Q: What does LAK on r2SCAN geometries give for a Zn atom (bonded to 4 O; 3.46 Å from the defect) at an O vacancy (charge 0; the missing O was bonded to 2 Ga and 1 Zn; nearest metals Zn at 1.4 Å, Ga at 1.6 Å, Ga at 2.6 Å, Ga at 3.2 Å and Zn at 3.5 Å) in a-InGaZnO4 (cooling rate 3 K/ps) (remark: such values missed their lab check; a learned potential made the glass)?
A: The electric quadrupole interaction constant C_Q(⁶⁷Zn) is 13.1 MHz.